First-principles data

Crystal & Case & Functional & Remark & Result \\
\hline
amorphous SiO2 with 4.1 OH per nm² & reaction O-H* + MoO2Cl2 → O-MoO2Cl* + HCl at a full inhibitor layer of (dimethylamino)dimethyl(3,3,3-trifluoropropyl)silane (bound by SiMe2(C2H4CF3)(NMe2) + H* → SiC5H10F3* + C2H7N; 2.1 per nm²), less one molecule per cell,, 1.45 nm² cell & r2SCAN+rVV10 & one patch of a glass that a learned potential made; the slab has a lower form & Bader charge of the reacting Mo atom at the transition state 2.58 e; Bader charge of the reacting Cl atom at the transition state -0.59 e \\
hydroxylated monoclinic HfO2(-111), with 2.3 terminal OH and 2.3 bridging OH per nm² & reaction Ru(dmbd)(CO)3 → Ru(dmbd)(CO)2* + CO (Ru(dmbd)(CO)3 = tricarbonyl(2,3-dimethylbutadiene)ruthenium), 1.31 nm² cell & ωB97M-V//r2SCAN+rVV10 & r2SCAN+rVV10 missed its lab check on barriers & activation barrier (from the adsorbed state) 1.45 eV; transition-state energy (relative to the separated reactants) 0.34 eV \\